Q: What does HSE give for RePt₃S₈ (C2/m)?
A: The net magnetization is 0.25 μ_B/atom.